Within DD-RSH-CAM, a Si-for-Se substitution (SiSe) in MgZn3Se4 in P-43m (chemically ordered alloy) is found to have a photoluminescence linewidth at room temperature for recombination of a valence-band hole with the defect in charge state -1 of 0.37 eV.